First-principles data

marcasite FeTe2 (No. 58) was studied in PBEsol+DMFT, where its max. long-lived d moment (PM state) equals 0.093 μ_B and its largest unscreened (instantaneous) d-shell local moment equals 1.573 μ_B.
Within PBEsol+DMFT, TiSiC2 (No. 160) is found to have a max. long-lived d moment (PM state) of 0.003 μ_B and a largest unscreened (instantaneous) d-shell local moment of 1.463 μ_B.
Within PBEsol+DMFT, PtNiF6 (No. 148) (+0.75% equibiaxial strain in (10-10)) is found to have a max. long-lived d moment (PM state) of 1.917 μ_B and a largest unscreened (instantaneous) d-shell local moment of 1.941 μ_B.
Within PBEsol+DMFT, SnCoMn2 (No. 216) (+2% equibiaxial strain in (111)) is found to have a max. long-lived d moment (PM state) of 3.623 μ_B and a largest unscreened (instantaneous) d-shell local moment of 3.759 μ_B.
TiHf2S3Se3 (No. 146) was studied in PBEsol+DMFT, where its max. long-lived d moment (PM state) equals 0.000 μ_B and its largest unscreened (instantaneous) d-shell local moment equals 1.435 μ_B.
Ni2La2O3N (No. 69) was studied in PBEsol+DMFT, where its max. long-lived d moment (PM state) equals 0.349 μ_B, its largest unscreened (instantaneous) d-shell local moment equals 1.044 μ_B and its ratio of the quasiparticle effective mass to the band mass equals 2.049.
Within PBEsol+DMFT, Ta4WRu (P4/mmm) is found to have a max. long-lived d moment (PM state) of 0.065 μ_B, a largest unscreened (instantaneous) d-shell local moment of 1.500 μ_B and a ratio of the quasiparticle effective mass to the band mass of 1.023.
Within PBEsol+DMFT, Co3Cr2VTa6 (No. 71) is found to have a max. long-lived d moment (PM state) of 0.586 μ_B, a largest unscreened (instantaneous) d-shell local moment of 1.783 μ_B and a ratio of the quasiparticle effective mass to the band mass of 1.642.
Within PBEsol+DMFT, L10 MnPt (+1.6% uniaxial deformation along [001]) is found to have a max. long-lived d moment (PM state) of 3.927 μ_B and a largest unscreened (instantaneous) d-shell local moment of 4.032 μ_B.
Within PBEsol+DMFT, PdNa2ClBr3 (No. 38) is found to have a max. long-lived d moment (PM state) of 0.000 μ_B and a largest unscreened (instantaneous) d-shell local moment of 0.801 μ_B.
Within PBEsol+DMFT, AgTi2Zr3 (No. 123) is found to have a max. long-lived d moment (PM state) of 0.156 μ_B, a largest unscreened (instantaneous) d-shell local moment of 1.649 μ_B and a ratio of the quasiparticle effective mass to the band mass of 1.084.
FeIr7 (Fm-3m) was studied in PBEsol+DMFT (remark: not the ground state), where its max. long-lived d moment (PM state) equals 1.616 μ_B, its largest unscreened (instantaneous) d-shell local moment equals 2.344 μ_B and its ratio of the quasiparticle effective mass to the band mass equals 1.567.
Pt7Ni2 (P-31m) (at 2.5 GPa) was studied in PBEsol+DMFT, where its max. long-lived d moment (PM state) equals 0.531 μ_B, its largest unscreened (instantaneous) d-shell local moment equals 1.060 μ_B and its ratio of the quasiparticle effective mass to the band mass equals 1.560.
Al4Ru5W (No. 123) was studied in PBEsol+DMFT, where its max. long-lived d moment (PM state) equals 0.135 μ_B, its largest unscreened (instantaneous) d-shell local moment equals 1.484 μ_B and its ratio of the quasiparticle effective mass to the band mass equals 1.146.
Within PBEsol+DMFT, magnesiocoulsonite (V2MgO4) (-1.6% uniaxial deformation along [001]) (remark: not the ground state) is found to have a max. long-lived d moment (PM state) of 1.923 μ_B and a largest unscreened (instantaneous) d-shell local moment of 2.141 μ_B.
Within PBEsol+DMFT, NiCuP (No. 129) is found to have a max. long-lived d moment (PM state) of 0.064 μ_B, a largest unscreened (instantaneous) d-shell local moment of 0.986 μ_B and a ratio of the quasiparticle effective mass to the band mass of 1.159.